First-principles data

CoPd3 intermetallic (P4/mmm), (110) facet, 3.8 Å film | HSE06 (remark: doubtful) | spin polarisation of the electronic states near the Fermi level -50.45 %
Li3SmBi2 intermetallic (P-3m1), (10-10) facet, 4.1 Å film | PBEsol | spin polarisation of the electronic states near the Fermi level 72.70 % | highest spin magnetic moment among all atomic sites 5.673 μ_B
YbNi4Cd (F-43m) | r2SCAN-L (remark: doubtful) | spin polarisation of the electronic states near the Fermi level -19.90 %
PtNiCu2 intermetallic (I-4m2), Co-on-Cu substitution (CoCu) (site 1 of 2), 25% Co | MN15-L | spin polarisation of the electronic states near the Fermi level -68.00 % | total magnetic moment per cell 4.055 μ_B | highest spin magnetic moment among all atomic sites 2.285 μ_B
bunsenite (nickelous oxide), Zn-on-Ni substitution (ZnNi), 1 in 16 | PBEsol (remark: not the ground state; doubtful) | spin polarisation of the electronic states near the Fermi level -18.34 %
MnCo4Ga5 (P4/mmm), (110) surface, 5.9 Å film | PBEsol (remark: doubtful) | spin polarisation of the electronic states near the Fermi level -18.75 %
Ag2Eu2PAs (P-6m2) | PBEsol | spin polarisation of the electronic states near the Fermi level 97.40 % | highest spin magnetic moment among all atomic sites 6.576 μ_B
(110) Heusler InAu2Gd surface, 4.9 Å film | r2SCAN (remark: doubtful) | spin polarisation of the electronic states near the Fermi level -4.31 %
barium calcium ruthenium oxide (Ba2CaRuO6) (I4/m), neutral Ca-on-Ba antisite (CaBa), 30-atom cell | PBEsol (remark: not the ground state; doubtful) | spin polarisation of the electronic states near the Fermi level 63.02 % | total magnetic moment per cell 5.902 μ_B
MgMnAu2 intermetallic, (110) film, about 9 Å thick, with Cd for the outermost Mg | PBEsol (remark: doubtful) | spin polarisation of the electronic states near the Fermi level -11.70 %
Ruddlesden-Popper Fe2Sr3O6, Cd-on-Fe substitution (CdFe), 1 in 8 | r2SCAN (remark: not the ground state; doubtful) | spin polarisation of the electronic states near the Fermi level -24.33 %
cesium copper cobalt sulfide (CsCuCoS2) (I-4m2), (100) facet, 7.7 Å film | PBEsol (remark: doubtful) | spin polarisation of the electronic states near the Fermi level -32.73 %